Computed values

We ran PBEsol, harmonic on tetragonal SeTaW [P4/nmm] and found that its softest optical mode frequency at q = 0 in GGA-PBEsol (negative if unstable) is 55 cm⁻¹, its PBEsol maximum zone-center phonon frequency without the nonanalytic term is 208 cm⁻¹, its min ωph(q) over cell-doubling q (PBEsol, < 0 if imaginary) is 7 cm⁻¹, its largest imaginary phonon frequency from PBEsol (shown as negative, 0 if none) is 0 cm⁻¹, its maximum phonon frequency (PBEsol) is 208 cm⁻¹ and its centroid of the PBEsol phonon density of states is 137 cm⁻¹.